| crystal | space group | system | method | average volume per atom [Å^3/atom] |
|---|---|---|---|---|
| DyEr3 | P63/mmc | - | r²SCAN | 31 |
| monoclinic La2 O12 W3 | C2/c, No. 15 | - | r²SCAN | 15 |
| monoclinic Pt5 S6 Tl2 | P21/c, No. 14 | - | r²SCAN | 21 |
| hexagonal Fe3 Mn1 Nb2 | P63/mmc, No. 194 | - | r²SCAN | 14 |
| monoclinic Nb1 O6 Ru1 Sr2 | P21/c, No. 14 | - | r²SCAN | 13 |
| trigonal F6 Li1 Na1 Ti1 | P-31c, No. 163 | - | r²SCAN | 12 |
| orthorhombic Al2 Ca1 S2 Se2 | Fddd, No. 70 | treated as non-magnetic | r2SCAN+rVV10 | 23 |
| cubic F48 S7 W1 | Im-3m, No. 229 | - | rev-vdW-DF2 | 15 |